Computed values

Calculations on TiV3B4 (Pmm2) with r²SCAN yield a resistivity at 300 K of a square wire 8 nm wide in r2SCAN of 26.1 μΩ cm.